Computed values

At the r²SCAN+U level, monoclinic Pu3K2O6 [C2/m, #12] shows a volume per atom of 18.9 Å3/atom.
According to DFT-r2SCAN, Ni12SiB5 [Immm] has a ρλ along the worst axis of 19.2 ×10⁻¹⁶ Ω m².
According to DFT-r2SCAN, Y8Te [P-62m] has a nearest-neighbour Y–Te distance of 3.15 Å and a distance between nearest yttrium atoms of 3.45 Å.
According to DFT-r2SCAN, orthorhombic Nd2S3 [Pnma, #62] (remark: 4f levels left out) has an energy above the ground-state hull of 0.0 meV per atom and a ρ_calc of 5.35 g/cc. Measurements on it find a density of 5.52 g/cm³ (orthorhombic).
At the DFT-HSE06 level, orthorhombic HgAg2GeTe2Se2 [Fmm2, #42] shows a calculated band gap of 0.26 eV.
According to DFT-r2SCAN, hexagonal SnCu2Li [P63/mmc, #194] has a Cu 3d orbital occupancy per atom of 9.8, an EF-referenced center of mass of the occupied Cu 3d partial DOS of -3.29 eV, a Sn 5s orbital occupancy per atom of 1.5, an EF-referenced center of mass of the occupied Sn 5s partial DOS of -7.93 eV, a Sn 5p orbital occupancy per atom of 3.6 and an EF-referenced center of mass of the occupied Sn 5p partial DOS of -3.16 eV.
According to DFT-r2SCAN, tetragonal RuTiBaP2 [I-4m2, #119] has a Ba 5d projected DOS at the Fermi level (states/eV per Ba atom) of 0.13, a Ti 3d projected DOS at the Fermi level (states/eV per Ti atom) of 0.82, a Ru 4d projected DOS at the Fermi level (states/eV per Ru atom) of 1.05 and a P 3p projected DOS at the Fermi level (states/eV per P atom) of 0.20.
According to r²SCAN shifted to the HSE06 gap, trigonal CeTlNaF6 [P-31c, #163] has a direct absorption onset at α = 1 μm⁻¹ of 3.48 eV, a calculated energy difference ΔE (absorption onset minus band gap) of 0.07 eV, a direct absorption onset at α = 10 μm⁻¹ of 3.78 eV, an absorption coefficient at 589 nm from direct transitions of 0.00 per μm and an ideal solar conversion efficiency of a 0.5 micron thick PV cell without phonon-assisted absorption of 1.0 %.